Task: estimate the a dielectric-dependent hybrid with spin–orbit coupling result for the CaZrO$_3$–PbGe$_{0.25}$Hf$_{0.75}$O$_3$ heterointerface on BiScO$_3$(001) (remark: this method failed a lab check: barrier for electrons).
Answer: electron barrier from the first layer into the second -1.868 eV

Task: estimate the r2SCAN+rVV10 result for ZnAl$_2$Se$_4$ (100) deposited on TiP$_2$S$_6$ (100).
Answer: work of separation 0.34 J/m², shortest distance across 2.30 Å and interface dipole 0.37 eV

Task: estimate the r2SCAN with hybrid band edges result for a-Sc$_{0.7}$B$_{0.3}$O$_{1.5}$/4H-SiC (remark: a learned potential made the glass; this method failed a lab check: barrier for electrons).
Answer: electron barrier 1.109 eV

Q: What does r2SCAN+rVV10 give for Ir (110) deposited on cubic GaN (110)?
A: The shortest distance across is 2.01 Å and the interface dipole is 0.34 eV.